Calculated properties

We ran r2SCAN+D3(BJ) on beta-gallium(II) sulfide [P63/mmc] (under uniaxial strain of +3% in the [11-20] direction) and found that its cell parameter along the c axis is 15.38 Å, its mass per unit volume is 3.875 g/cm3, its nearest-neighbor distance averaged over all atoms is 2.323 Å, its shortest S nearest-neighbour distance is 2.323 Å, its first-shell S bond distance (max.) is 2.346 Å and its strain averaged over the two transverse directions is -0.773 %. Experimentally, unstrained GaS (P63/mmc) has a density of 3.86 g/cm³ (298 K). Experimentally, unstrained GaS (hexagonal, P63/mmc) has a = 3.587, c = 15.492 Å.
We ran PBEsol on TaNi2Al [P4/mmm] and found that its lowest Γ-point phonon frequency excluding acoustic modes (imaginary reported as negative) is 143.2 cm⁻¹.
We ran PBEsol on CaCu2Zn2 [I4/mmm] and found that its lowest Γ-point phonon frequency excluding acoustic modes (imaginary reported as negative) is 92.82 cm⁻¹, its phonon-induced electrical resistivity parallel to the basal plane at 300 K is 8.021 μΩ·cm, its e-ph resistivity at 300 K (I ∥ c) is 12.37 μΩ·cm, its electron-phonon coupling parameter is 0.337 and its electron mean free path at 300 K is 11.77 nm.
We ran SCAN on MnPtNi2 [P4/mmm] and found that its net spin moment is 1.4 μB per atom.
We ran WC on Al6Si5 [R-3c] and found that its computed band gap E_g is 0.5 eV.
When PtPd3 [Pm-3m] (on the lattice of PtNi3) is calculated with PET-OMat-S (machine-learned potential), the lowest Γ-point phonon frequency excluding acoustic modes (imaginary reported as negative) is 213.9 cm⁻¹.
When ordered Cd0.25Zn0.75O [R-3m] (in the unit cell of MgZn3O4) is calculated with r2SCAN, the nearest-neighbor distance averaged over all atoms is 2.106 Å and the ⟨d⟩ from the Cd site to its 6 NNs is 2.266 Å.
When ordered In0.6Al0.4P0.4As0.6 [Imm2] (shear strain of +4.5% between the [100] and [001] directions) is calculated with optB88-vdW, the strain energy E_s is 6.686 meV atom⁻¹ and the σ_shear is 1.850 GPa.
We ran GAM on MoPt2 [I4/mmm] and found that its formation enthalpy is -0.1 eV per atom.
We ran rMS-RPBEl on ordered Ba0.5Sr0.5Cu [P4/mmm] and found that its cell volume per atom is 29 Å^3/atom.
We ran PBEsol on MgAl2Si2 [P-3m1] and found that its lowest Γ-point phonon frequency excluding acoustic modes (imaginary reported as negative) is 132.9 cm⁻¹.
We ran GAM on IrPdCuAl [F-43m] (under uniaxial strain of +0.5% in the [110] direction) and found that its average DOS within approximately ±0.2 eV of the Fermi level is 0.382 states/eV per atom, its Fermi-surface average of v_F is 5.305 10⁵ m/s, its strain energy E_s is 0.224 meV atom⁻¹ and its axial stress under uniaxial loading (tensile positive) is 1.188 GPa.